Simulation summary

[r²SCAN] InGaZnO4 (amorphous, quench rate = 3 K/ps), O atom (bonded to 2 In and 1 Ga; to 2 In, 1 Ga and 1 Zn without the defect; 2.71 Å from the defect) at an O vacancy (charge 0; the missing O was bonded to 3 In and 1 Zn; nearest metals In at 1.4 Å, In at 2.0 Å, In at 2.7 Å, Zn at 2.7 Å and Ga at 3.1 Å) (remark: not checked against measurements; a learned potential made the glass; it may ionize in a larger cell; with the core hole its sign may differ): initial-state oxygen 1s core-electron binding energy minus its mean value in the film without defects = -0.29 eV, O 1s binding energy shift in the initial-state approximation, relative to the same atom without the defect = 0.04 eV